{"formula": "indium gallium zinc oxide (ZnInGaO4)", "sg": "R3m", "case": "Ga-site Ti, ordered cell, defect charge +1", "xc": "HSE06", "remark": "its small supercell probably lowers the symmetry", "Ti-O bond length (3 nearest O atoms) [Å]": 1.86, "spring constant along the Ti–O axis for each of the 3 nearest O atoms [eV/Å²]": 12.1, "distance between Ti and its 4th closest O neighbour [Å]": 1.95, "Ti–O stretching force constant for the 4th nearest O atom [eV/Å²]": 4.3, "distance between Ti and its 5th closest O neighbour [Å]": 1.97, "Ti–O stretching force constant for the 5th nearest O atom [eV/Å²]": 4.3}
{"formula": "beta-gallium oxide", "case": "Ga-site Ti, Ga_oct site, defect charge +1", "xc": "HSE06", "Ti-O bond length (2 nearest O atoms) [Å]": 1.87, "spring constant along the Ti–O axis for each of the 2 nearest O atoms [eV/Å²]": 10.1, "Ti–O distance (3rd nearest O atom) [Å]": 1.92, "k_stretch(Ti–O) for the 3rd nearest O [eV/Å²]": 6.6, "distance between Ti and its 4th closest O neighbour [Å]": 2.01, "Ti–O stretching force constant for the 4th nearest O atom [eV/Å²]": 3.6}